PBE0-D3(BJ)/SMD//B3LYP-D4 run on Si-Si bond cleavage in Si(SiH3)2(OH)-SiH3 (a cluster model of silicon) by NH3 in aqueous solution, 3 further explicit waters, etchant at 1 mol/L, an alternative to the lowest path found, direct path with no adduct (remark: this method missed its lab check) finished: Gibbs energy of activation at 25 °C taken as the largest increase from the reactants or any preceding minimum = 121.5 kJ/mol
r2SCAN ΔSCF run on monoclinic ZrO2 in P21/c, Ta on Zr's site next to a vacancy of O, charge +1, on the O site with 4 Zr at 2.15 to 2.27 Å, atom: O with 1 Ta at 1.94 Å and 2 Zr at 2.15 to 2.18 Å, 1.9 Å from the defect (remark: such values missed their lab check) finished: ΔE_B(O 1s) relative to the same site in the perfect lattice = 0.59 eV, O 1s core-level shift with respect to the site-averaged pristine bulk value = 0.36 eV, initial-state term of ΔE_B(O 1s) (defective minus perfect crystal, same site) = 0.77 eV, final-state contribution to the O 1s core-level shift relative to the same site in the perfect crystal = -0.18 eV
RPBE//rev-vdW-DF2 run on adsorbed N(CH3)2 on the Al/Ru-terminated (110) surface of RuAl, 1.01 nm² cell (remark: not checked against measurements; the surface itself rearranges; a forced packing, past saturation) finished: adlayer formation energy per adsorbate at 6.9 nm⁻², from CH4(g), NH3(g) and H2(g) = 4.14 eV
RPBE//rev-vdW-DF2 run on CoH(PF3)3 adsorbate on the Co/Si-terminated CoSi2(110) facet (remark: the same calculation in rev-vdW-DF2 missed its lab check) finished: E_form using solid Co and HF, PH3 and H2 gases as references = -4.73 eV
PBEsol on HSE06 geometries run on wurtzite ZnO in P6_3mc, hexagonal, molybdenum at the zinc position, charge +3, spin 1/2, about Cs symmetry, nucleus: Zn with 4 O at 1.90 to 2.20 Å, 3.12 Å from the atom with the most spin, mean of 2 alike finished: ⁶⁷Zn electric quadrupole coupling e²qQ/h = 39.5 MHz, ∫(ρ↑ − ρ↓) dV over the atom's Voronoi cell = 0.009 electrons
transition-state theory on r2SCAN+rVV10 with RPBE's prefactor run on single tungsten atom on the (100) face of iron (remark: this method missed its lab check on barriers) finished: single-path hopping rate in the most favorable direction at 25 °C = 8400 s⁻¹, single-path hopping rate in the most favorable direction at 100 °C = 370000 s⁻¹, single-path hopping rate in the most favorable direction at 250 °C = 2.8e+07 s⁻¹, single-path hopping rate in the most favorable direction at 400 °C = 3.1e+08 s⁻¹
rev-vdW-DF2//r2SCAN+rVV10 run on F adsorbed on clean AlN(10-10), coverage 6.5 nm⁻², reaction HF(g) → F(surface) + 1/2 H2(g), 0.93 nm² cell (remark: not checked against measurements; a rebuilt layer, which a real surface needn't reach) finished: mean reaction energy between zero coverage and this coverage = -1.78 eV
r2SCAN+rVV10 run on otherwise hydrogen-terminated Si(110) surface, band of the Ge-H stretch of GeH bonded to Si (one mode per cell) at the reacting site after the step GeH3* → GeH* + H2(g) (at two bonded surface atoms (Si-GeH3 and Si-H)), 1.3 nm² cell (remark: not checked against measurements; the product may have lower forms) finished: IR band intensity per simulation cell (electric field along the surface normal) = 3.4 km/mol